Calculated properties

crystal & case & method & remark & result \\
\hline
SiO$_2$ on Si$_{0.75}$Ge$_{0.25}$(110) biaxially strained to the Si lattice constant & O atom (bonded to 1 H at 1.00 Å and 2 Si at 1.74 Å; bonded to the added H; 2.6 Å into the amorphous SiO2 from the interface) at interstitial H (charge +1; 3.0 Å into the amorphous SiO2 from the interface) in a stack & HSE06 ΔSCF & atoms' shifts narrowly missed their lab check; one small model of the interface & O 1s BE shift vs. the same atom without the defect 3.62 eV \\
amorphous phase of InGaZnO$_4$ (270 K/ps quench) & O atom (bonded to 1 In and 2 Ga; 2.26 Å from the defect) at an O vacancy (charge 0; the missing O was bonded to 1 In, 1 Ga and 2 Zn; nearest metals Ga at 1.5 Å, Zn at 1.8 Å, In at 2.3 Å, Zn at 2.6 Å and Ga at 3.4 Å) & LAK on r2SCAN geometries & such values missed their lab check; a learned potential made the glass; the structure isn't a minimum in HSE06; includes a lasting rearrangement of the glass; the sign means little, as η is near 1 & C_Q(¹⁷O) 4.88 MHz \\
gaseous MoCl3(OtBu) & name: (tert-butoxo)trichloromolybdenum & ωB97X-D3(BJ) & - & maximum Hirshfeld net spin (α − β) at any one chlorine centre 0.13; Hirshfeld spin density on the OtBu ligand 0.09 \\
CH$_3$CH$_2$CH$_2$CH$_3$ adsorbed on θ-CuAl$_2$(001) with Al termination & - & detailed balance with unit sticking on optB88-vdW//rev-vdW-DF2 & the same calculation in rev-vdW-DF2 missed its lab check on binding energies & log10 of the thermal desorption rate constant k$_{des}$ in s⁻¹ at 200 °C 11.1; log10 of the thermal desorption rate constant k$_{des}$ in s⁻¹ at 300 °C 11.8; log10 of the thermal desorption rate constant k$_{des}$ in s⁻¹ at 400 °C 12.2 \\
calcium–krypton neutral-atom pair in isolation & lowest electronic state found, relative to the separate atoms & scalar-relativistic r2SCAN & not checked against measurements & E$_{int}$ at R = 3.25 Å 0.188 eV; E$_{int}$ at R = 3.5 Å 0.122 eV; E$_{int}$ at R = 3.75 Å 0.075 eV; E$_{int}$ at R = 4 Å 0.043 eV \\
NH$_2$/NH-terminated β-Si$_3$N$_4$(0001) with 6.0 NH$_2$ nm⁻² and 6.0 NH nm⁻² & C atom (in C6H19HfN4; bonded to 3 H and N; one of 2 alike) of the adsorbed product of the step N-Hf(NEtMe)3* + N2H4 → N-Hf(NEtMe)2(NHNH2)* + HNEtMe (earlier: Hf(NEtMe)4 binds at N-H and loses NEtMe as HNEtMe), coverage 0.67 per nm² & r2SCAN ΔSCF on r2SCAN+rVV10 geometries & not checked against measurements; the product may have lower forms & C 1s binding energy shift vs. C bound to 3 H and N in gaseous TEMAH -1.37 eV; initial-state C 1s binding energy shift with respect to C bound to 3 H and N in gaseous TEMAH -0.72 eV; ΔBE_final-state(C 1s) relative to C bonded to 3 H and N in TEMAHf(g) -0.65 eV \\
gaseous InCl2(NSi2H6) & name: dichloro(disilylamido)indium & ωB97M-V without VV10//ωB97X-D3(BJ) & - & permanent dipole moment 1.34 D \\
monoclinic gallium oxide & vacancy-assisted diffusion of substitutional S on O sites, path: the lowest for long-range travel along one line, charge +2 & HSE06 & not checked against measurements & barrier height for migration 2.08 eV; pressure derivative of the migration barrier, dE_m/dP -5.5 Å³; ∂E$_m$/∂ε$_{biax}$ in the (001) plane, tensile strain positive 200 meV/%; strain derivative of the migration barrier for uniaxial stress along [100] (tensile strain positive) 182 meV/% \\
Al$_2$O$_3$ on a 4H-SiC(0001) substrate & O atom (bonded to 3 Al at 1.78 to 1.81 Å; 1.7 Å into the amorphous Al2O3 from the interface at the C face (000-1) of 4H-SiC) in a stack & PBEsol ΔSCF on HSE06 geometries & atoms' shifts narrowly missed their lab check; one small model of the interface & O 1s XPS peak shift towards higher binding energy from the average position inside the amorphous Al$_2$O$_3$ 0.20 eV; O 1s binding-energy shift in the initial-state approximation, referenced to the mean line inside the amorphous Al$_2$O$_3$ layer 0.43 eV; total minus initial-state O 1s core-level shift (both relative to the mean line inside the amorphous Al$_2$O$_3$) -0.23 eV \\
pristine (111) facet of Au & ordered monolayer of the thiol C10H5F17S (R-SH → RS* + ½ H2, R = 1H,1H,2H,2H-perfluorodecyl), 3.43 molecules per nm², 1 per cell & rev-vdW-DF2 & this kind of calculation missed its lab check; without the metal adatoms that real thiolates bind; without the herringbone reconstruction & ML thickness (top atom of uncoated substrate to top atom of film, leaving out H) 13.7 angstrom \\
Si_ad on Si/Ti-terminated TiSi(110) (FeB type) & ideal cut & PBEsol & the same calculation in r2SCAN missed its lab check on pure metals' adatoms; another, rearranged cut of this plane is lower; this ideal face wouldn't be stable in equilibrium & migration energy E$_m$ for motion along [001] 1.40 eV; migration energy E$_m$ for motion across [001] 1.62 eV \\
wurtzite AlN co-doped with Ca (8.33% of cation sites) and Sn (8.33% of cation sites) & stress-free, one quasi-random Al40Ca4Sn4N48 cell & LDA & - & low-frequency dielectric constant for E ⊥ c, clamped cell 8.93; static k value along c at fixed strain 10.79 \\
single Ir atom adsorbed on bare Ge(100) in the p(2×2) asymmetric-dimer reconstruction & - & PBEsol & the same calculation in r2SCAN+rVV10 missed its lab check on barriers; the adatom is metastable, as it's lower once it enters or rearranges the surface; it may sink or react before it hops & lowest hopping diffusion barrier 0.824 eV; E$_a$ for hopping along the second-fastest diffusion direction 0.918 eV \\
H$_3$O⁺-assisted cleavage of the Si–N bond of Si(NH$_2$)$_2$(OH)-NHSiH$_3$ (a Si3N4 model cluster) by HF in water & 3 further explicit waters, etchant at 1 mol/L, its parts already together, associative path & ωB97M-V/C-PCM//B3LYP-D4 & this method missed its lab check & ΔG(TS4) vs. separated reactants (3 H transfers, 25 °C) -75.5 kJ/mol; Gibbs free energy change from the separated reactants to the fourth intermediate (an adduct) at 25 °C -146.7 kJ/mol; relative Gibbs energy of transition state 5 (Si–N scission, 25 °C, separated reactants = 0) -120.8 kJ/mol; ΔG of the product complex vs. separated reactants (25 °C) -155.1 kJ/mol \\
gaseous TaH & - & PBE0-D3(BJ) & spin-orbit coupling is treated only roughly; a ground state's spin is unsure & energy of the quintet relative to the triplet -16.6 kJ/mol; energy of the broken-symmetry singlet relative to the triplet 24.6 kJ/mol \\
gas-phase reaction AsBr3 + NH3 → AsBr2(NH2) + HBr & - & transition-state theory on ωB97M-V//PBE0-D3(BJ) & not checked against measurements; the saddle lies below the separated products; the barrier from the reactants' complex may be much higher & log10 of the pseudo-first-order rate coefficient (s⁻¹) at 200 °C under 100 Pa of the co-reactant -1.7; log10 of the pseudo-first-order rate coefficient (s⁻¹) at 300 °C under 100 Pa of the co-reactant -0.9; log10 of the pseudo-first-order rate coefficient (s⁻¹) at 400 °C under 100 Pa of the co-reactant -0.3 \\
surface reaction CH$_2$CC_ads → CHCC_ads + H_ads on CoAl(110), Al/Co termination & - & RPBE//rev-vdW-DF2 & - & reaction barrier measured from the adsorbed reactant 1.12 eV \\
a single Ru adatom on Ru(0001) with W in a quarter of its top layer & - & r2SCAN+rVV10 & the added element's arrangement is assumed & shortest adatom–Ru bond length at the saddle point of the hop with the lowest activation energy 2.39 angstrom; saddle-point height over the outermost atom of the clean surface, lowest-energy hopping path 1.93 angstrom; Bader charge at the transition state of the lowest-barrier hop -0.03 e; abs(m$_s$) of the adatom from Hirshfeld partitioning, saddle point of the lowest-barrier hop 2.03 μ_B \\
polar orthorhombic (Pca21) HfO2 with Zr on 75% of the cation sites, with the dopants filling adjacent cation planes in turn, normal to the polar phase's a axis & stress-free, Zr24Hf8O64 cell, lowest unconstrained path found for polarization reversal in 32 formula units & HSE06 on r2SCAN+rVV10 geometries & - & calculated electronic band gap (at the transition state) 5.84 eV \\
h-BN-like Al$_{0.75}$Sc$_{0.25}$N with 8.33% Y substitution on the cation sublattice, layers constrained to be planar & clamped to the wurtzite phase's (0001) plane at +1% biaxial strain, one quasi-random Al32Sc12Y4N48 cell & r2SCAN+rVV10 & not checked against measurements & energy difference from the wurtzite film, E − E$_{film}$(wurtzite) 213.8 meV per formula unit \\
gaseous ZnMe2 & name: dimethylzinc & binary-encounter-Bethe (BEB) theory on Hartree-Fock orbitals with an ωB97M-V threshold & not checked against measurements & maximum total electron-impact ionization cross section 9.07 Å²; peak position of the electron-impact ionization cross section 76 eV \\
(001)-oriented rock-salt MgO/CaO superlattice & 1 and 1 cation planes in turn, stress-free, space group P4/mmm & HSE06 on r2SCAN+rVV10 geometries & not checked against measurements & calculated electronic band gap 4.99 eV \\
the reaction MoH2(EtCp)2(g) + 7 HCHO(g) → Mo(s) + 7 C2H2(g) + 7 CO(g) + 10 H2(g) & - & CCSD(T) with measured sublimation enthalpies & - & heat of reaction at 298 K (ΔH) 14.95 eV \\
gaseous V(iBu)4 & - & PBE0-D3(BJ) & - & permanent dipole moment 0.18 D; E(HOMO) -6.08 eV; calculated frontier orbital energy gap 4.28 eV; zero-point vibrational correction 1260.4 kJ/mol; standard molar entropy S°_m(298 K) 722 J/(mol K); ω of the strongest IR band (harmonic) 3112 cm-1 \\